Ta₅Co in C2/m; r²SCAN; electric field gradient Vzz at Co: 2.29 ×10²¹ V/m²; asymmetry parameter of the electric field gradient at Co: 0.95; absolute value of eQV_zz/h at the cobalt nucleus: 23.3 MHz; position of the highest-frequency peak in the cobalt NQR spectrum: 4.51 MHz
Sr₂Pd₃AgAs₄ in P-4m2; r²SCAN; imaginary part of the interband dielectric function at 3 eV: 4.9; imaginary part of the interband dielectric function at 5 eV: 6.7
Ca₅Ag₂Sn in I4/mcm; r²SCAN; optical absorption per unit volume of a small spherical particle in water between 400 and 700 nm: 35 μm²/μm³; optical absorption per unit volume of a small spherical particle in water between 700 and 1350 nm: 8.0 μm²/μm³
K₂Zn₃SnAs₄ in Cm; r²SCAN+rVV10; Sn 5p electron count per atom (filled states): 2.3; As 4s electron count per atom (filled states): 1.7; arsenic 4s band centre (filled states only, Fermi level at zero): -10.79 eV; As 4p electron count per atom (filled states): 4.4; arsenic 4p band centre (filled states only, Fermi level at zero): -2.65 eV